First-principles data

Compound	Space group	Case	Method	Remark	Result
Be₂SnTe₅Zn₂	Imm2	-	MACE-MPA-0 (machine-learned potential)	doubtful: the cell is unstable against strain in DFT	compression modulus 38 GPa
AgSi₂SrZn	I4̄m2	-	SCAN	-	near-Fermi-level density of states (DOS, window half-width ≈ 0.2 eV) 0.221 states/eV per atom
AlNaSe₂	C2/c	biaxially strained by -0.8% in the (001) plane	HISS	-	lowest optical phonon frequency at Γ (imaginary shown as negative) 63.55 cm^-1
C₂Cr₄Ge₃La₂Si	I4mm	-	DFT (r2SCAN)	-	ΔEf -0.42 eV atom⁻¹
AlO₃PSr₃	P6₃/mmc	-	DFT (r2SCAN)	-	average electron effective mass 0.24 m_0
V2CrFe	Fm-3m	-	hybrid DFT (HSE06)	without LO-TO splitting	highest optical phonon frequency at Γ 330 cm^-1
Cl₄Cs₂Sr	I4/mmm	keeping the Cs₂CaCl₄ lattice	HLE16	-	calculated direct band gap 6.961 eV
Si4C3Ge	P-43m	at 8 GPa	HSE12	-	near-Fermi-level density of states (DOS, window half-width ≈ 0.2 eV) 0.051 states/eV per atom
copper aluminum ditelluride	I4̄2d	biaxially strained by -1.6% in the (001) plane	hybrid DFT (HSE06)	-	V/N 27.2 Å³/atom
CsO₃RbSn₂	R3̄m	biaxially strained by -2.4% in the (101̄0) plane	PET-OMAD-S (machine-learned potential)	-	ΔE vs. the undeformed cell 5.216 meV per atom; direction-averaged in-plane stress σip (positive for tension) -1.474 GPa
TaGe	P213	-	DFT (PBEsol)	-	λep 0.314; electron mean free path at 300 K 8.490 nm
CuGdGe₂Mn	I4̄m2	-	DFT (PBEsol)	without LO-TO splitting	highest optical phonon frequency at Γ 268 cm^-1
AuLa₃Ni₂	P4/mmm	-	HISS	-	calculated band-gap energy 0.00 eV
TaAu4	I4/m	-	DFT (r2SCAN)	-	lowest optical phonon frequency at Γ (imaginary shown as negative) 75.62 cm^-1
RbSeTl	R3m	keeping the RbTlS lattice	hybrid DFT (HSE06)	-	calculated direct band gap 2.036 eV
RbZnP	P4/nmm	on the lattice of KZnP	DFT (r2SCAN)	-	average distance from each atom to its closest neighbor 2.752 Å; mean distance d_avg of the 13 nearest atoms from the Rb site 3.475 Å